{"formula": "a-InGaZnO4 model prepared by cooling at 270 K/ps", "case": "O atom (bonded to 2 In, 1 Ga and 1 Zn; to 1 In, 1 Ga and 1 Zn without the defect; 3.81 Å from the defect) at an O vacancy (charge 0; the missing O was bonded to 1 In, 1 Ga and 2 Zn; nearest metals In at 1.6 Å, Zn at 1.8 Å, Ga at 2.3 Å, Zn at 2.8 Å and Ga at 3.4 Å)", "xc": "DFT-r2SCAN", "remark": "not checked against measurements; a learned potential made the glass; with the core hole its sign may differ", "O 1s binding energy shift in the initial-state approximation, relative to the O mean in the pristine film [eV]": 0.31, "O 1s binding energy shift in the initial-state approximation, relative to the same atom without the defect [eV]": 0.33}